We ran DFT (PBE) on an isolated sheet of GeS and found that its electron affinity is 4.35 eV.